Calculated properties

In4GaSb5 (R3m)
functional: DFT (LDA)
volume per atom: 32.8 A^3/atom

fergusonite LaNbO4 (C2/c), +3% biaxial strain in the (001) plane, other dimensions held
functional: DFT-PBEsol
⟨dNN⟩: 1.981 Å
shortest center-to-vertex distance in the O coordination polyhedron: 1.858 Å
longest O bond length in the first coordination shell: 1.911 Å

high quartz (SiO₂), sheared by +3.6% between the [0001] and [112̄0] axes
functional: DFT-PBEsol
strain energy Es: 0.984 meV per atom
stress in shear: 0.973 GPa

WC-type TaN
functional: revTPSS
density of electronic states g(E) within roughly 0.2 eV on either side of the Fermi level: 0.033 states/eV per atom